Simulation summary

NbFeAs (F-43m) / PET-OMat-S+D3(BJ) (machine-learned potential) / E_f: -0.5 eV per atom
ordered In₀.₅Al₀.₅P (P3m1) / PET-OMat-S+D3(BJ) (machine-learned potential) / lowest q = 0 optical phonon frequency ν_opt (minus sign if imaginary): 71.57 cm⁻¹ / direction-averaged lattice contribution to the thermal conductivity at 300 K: 35.05 W/(m K) / lattice thermal conductivity perpendicular to the c axis at 300 K: 39.21 W/(m K) / lattice contribution to the c-axis thermal conductivity at 300 K: 26.73 W/(m K) / directionally averaged lattice thermal conductivity at 300 K without isotope scattering: 35.16 W/(m K)